Calculated properties

the reaction (CH3)3CNH2* → CH3C(CH2)(CH3)NH2* + H* on Ru(0001) precovered with 2.5 acac per nm², 1.59 nm² cell, acac: acetylacetonate / RPBE//rev-vdW-DF2 (remark: any barrier to entering the layer is left out) / transition-state energy referenced to the vapor-phase reactant: 1.25 eV